Computed values

PBE predicts that a 2D slab of As2Sb2Br3Cl3I6 has an E_mix (reference: AsSbCl3I3 and AsSbBr3I3 sheets of the same type) of 1.136 meV per atom. PBE gives a 2D slab of As2Sb2Br5ClI6 an E_mix (reference: AsSbCl3I3 and AsSbBr3I3 sheets of the same type) of 0.698 meV per atom.